V2O5 (space group Pnma) was studied in r2SCAN+rVV10, where its elastic constant C44 equals 8.3 GPa, its elastic constant C55 equals 10.7 GPa and its elastic constant C66 equals 7.6 GPa.
Within DFT-r2SCAN, Pt7Ag5 (space group Pmm2) is found to have an elastic constant C11 of 317 GPa, an elastic constant C12 of 115 GPa, an elastic constant C13 of 151 GPa, an elastic constant C22 of 265 GPa, an elastic constant C23 of 163 GPa and an elastic constant C33 of 231 GPa.
Within DFT-r2SCAN, Ca3Ni7Cu2 (space group R-3m) is found to have an elastic constant C11 of 177 GPa, an elastic constant C12 of 82.5 GPa, an elastic constant C13 of 71.2 GPa, an elastic constant C33 of 207 GPa, an elastic constant C44 of 48.5 GPa and an elastic constant C14 of 8.3 GPa.
YSc2Zn (space group Immm) was studied in DFT-r2SCAN, where its elastic constant C11 equals 107 GPa, its elastic constant C12 equals 40.4 GPa, its elastic constant C13 equals 37.6 GPa, its elastic constant C22 equals 115 GPa, its elastic constant C23 equals 17.6 GPa and its elastic constant C33 equals 124 GPa.
LiPrGe2 (space group Pnma) was studied in DFT-r2SCAN, where its elastic constant C44 equals 54.3 GPa, its elastic constant C55 equals 39.4 GPa and its elastic constant C66 equals 62.5 GPa.
Within DFT-r2SCAN, VW5Mo4 (space group P4/mmm) is found to have an elastic constant C11 of 515 GPa, an elastic constant C12 of 177 GPa, an elastic constant C13 of 178 GPa, an elastic constant C33 of 517 GPa, an elastic constant C44 of 113 GPa and an elastic constant C66 of 119 GPa.
Within r2SCAN+rVV10, CaLa5Te6 (space group C2/m) is found to have an elastic constant C46 of 25.1 GPa.
FeHf8Te6 (space group Pmmn) was studied in DFT-r2SCAN, where its elastic constant C11 equals 118 GPa, its elastic constant C12 equals 49.9 GPa, its elastic constant C13 equals 27.1 GPa, its elastic constant C22 equals 135 GPa, its elastic constant C23 equals 32.7 GPa and its elastic constant C33 equals 121 GPa.
YGaSi (space group P3m1) was studied in DFT-r2SCAN, where its elastic constant C11 equals 185 GPa, its elastic constant C12 equals 77.2 GPa, its elastic constant C13 equals 56.3 GPa, its elastic constant C33 equals 65.2 GPa, its elastic constant C44 equals 69.0 GPa and its elastic constant C14 equals -8.4 GPa.
Ca4YPt5 (space group P4/mmm) was studied in DFT-r2SCAN, where its elastic constant C11 equals 124 GPa, its elastic constant C12 equals 68.6 GPa, its elastic constant C13 equals 59.3 GPa, its elastic constant C33 equals 117 GPa, its elastic constant C44 equals 37.3 GPa and its elastic constant C66 equals 39.6 GPa.
Within DFT-r2SCAN, MnNi4Al (space group C2/m) is found to have an elastic constant C44 of 134 GPa, an elastic constant C55 of 75.0 GPa, an elastic constant C66 of 127 GPa, an elastic constant C15 of 30.6 GPa, an elastic constant C25 of 3.6 GPa and an elastic constant C35 of -28.3 GPa.
Within DFT-r2SCAN, Pr2Zn5Pb (space group Cmcm) is found to have an elastic constant C11 of 140 GPa, an elastic constant C12 of 35.5 GPa, an elastic constant C13 of 48.3 GPa, an elastic constant C22 of 140 GPa, an elastic constant C23 of 30.2 GPa and an elastic constant C33 of 145 GPa.